Calculated properties

Task: estimate the LAK with a full core hole on r²SCAN geometries result for an O atom (of a hydroxyl; neighbours Ga at 1.90 Å (which has 4 O), Zn at 2.19 Å (4 O), Zn at 2.41 Å (4 O); H at 0.991 Å; 0.99 Å from the defect) at interstitial H (charge +1; as a hydroxyl; nearest metals Zn at 2.4 Å, Ga at 2.5 Å, Zn at 2.6 Å, Zn at 2.6 Å and Zn at 2.8 Å) in a-Ga-Zn-O (cation ratio Ga:Zn = 1:5) (remark: such values missed their lab check; a learned potential made the glass; includes a lasting rearrangement of the glass).
Answer: shift of the onset of the O K-edge absorption (relative to the same atom without the defect) 1.09 eV and shift of the centroid of the O K-edge absorption (relative to the same atom without the defect) 1.02 eV

Task: estimate the r²SCAN with a full core hole result for an O atom (neighbours Ga at 1.90 Å (which has 5 O), Ga at 1.99 Å (4 O), In at 2.13 Å (6 O), In at 2.43 Å (6 O); 2.79 Å from the defect) at an O vacancy (charge +2; the missing O was bonded to 1 In and 2 Ga; nearest metals Ga at 2.3 Å, Ga at 2.4 Å, In at 2.4 Å, Ga at 3.1 Å and Ga at 3.1 Å) in a-In-Ga-O (cation ratio In:Ga = 2:1) (remark: such values missed their lab check; a learned potential made the glass; the structure isn't a minimum in HSE06; includes a lasting rearrangement of the glass).
Answer: shift of the onset of the O K-edge absorption (relative to the same atom without the defect) -0.37 eV and shift of the centroid of the O K-edge absorption (relative to the same atom without the defect) 0.10 eV

Q: What does LAK with a full core hole on r²SCAN geometries give for an O atom (neighbours Ga at 1.84 Å (which has 4 O), Ga at 2.01 Å (4 O), Zn at 2.05 Å (5 O), Ga at 2.23 Å (5 O); 2.58 Å from the defect) at an O vacancy (charge +2; the missing O was bonded to 3 Ga; nearest metals Ga at 2.1 Å, Ga at 2.6 Å, Ga at 2.7 Å, Ga at 2.9 Å and Ga at 3.8 Å) in a-Ga-Zn-O (cation ratio Ga:Zn = 5:1) (remark: such values missed their lab check; a learned potential made the glass; includes a lasting rearrangement of the glass)?
A: The shift of the onset of the O K-edge absorption (relative to the same atom without the defect) is -0.67 eV and the shift of the centroid of the O K-edge absorption (relative to the same atom without the defect) is -0.41 eV.

Task: estimate the LAK with a full core hole on r²SCAN geometries result for an O atom (of a hydroxyl; neighbours Ga at 1.95 Å (which has 4 O), Zn at 1.98 Å (4 O); H at 1.002 Å; 1.0 Å from the defect) at interstitial H (charge +1; as a hydroxyl; nearest metals Ga at 2.3 Å, Zn at 2.3 Å, Zn at 2.7 Å, Ga at 2.8 Å and In at 3.0 Å) in reduced-density amorphous InGaZnO4 (ρ = 5.53 g cm⁻³) (remark: such values missed their lab check; a learned potential made the glass).
Answer: shift of the onset of the O K-edge absorption (relative to the same atom without the defect) 1.16 eV and shift of the centroid of the O K-edge absorption (relative to the same atom without the defect) 0.91 eV